amorphous InGaZnO4 with a low mass density of 4.75 g cm⁻³, 96 O atoms, pristine structure from quench run 6
functional: r2SCAN
remark: not checked against measurements; a learned potential made the glass
standard deviation over atoms of the initial-state O 1s shift: 0.39 eV
lowest initial-state O 1s binding-energy shift (relative to their mean): -0.87 eV
highest initial-state O 1s binding-energy shift (relative to their mean): 1.05 eV

amorphous gallium zinc oxide with an atomic Ga:Zn ratio of 1:2, 84 O atoms, pristine structure from quench run 2
functional: r2SCAN
remark: not checked against measurements; a learned potential made the glass
standard deviation over atoms of the initial-state O 1s shift: 0.39 eV
lowest initial-state O 1s binding-energy shift (relative to their mean): -0.89 eV
highest initial-state O 1s binding-energy shift (relative to their mean): 0.90 eV

film of HfO2 on SiO2-covered Si(110), mean line of the regular O atoms inside the amorphous SiO2 on the channel's upper face in a stack
functional: PBEsol on HSE06 geometries
remark: one small model of the interface
standard deviation over atoms of the initial-state O 1s shift: 0.23 eV

interface model of orthorhombic HfO2(100) on a-SiO2, mean line of the regular O atoms inside the orthorhombic HfO2 in a stack
functional: PBEsol on HSE06 geometries
remark: one small model of the interface
standard deviation over atoms of the initial-state O 1s shift: 0.20 eV

amorphous mixed oxide of indium, gallium and zinc in the atomic proportions 2:2:1, 98 O atoms, pristine structure from quench run 5
functional: r2SCAN
remark: not checked against measurements; a learned potential made the glass
standard deviation over atoms of the initial-state O 1s shift: 0.39 eV
lowest initial-state O 1s binding-energy shift (relative to their mean): -0.89 eV
highest initial-state O 1s binding-energy shift (relative to their mean): 0.89 eV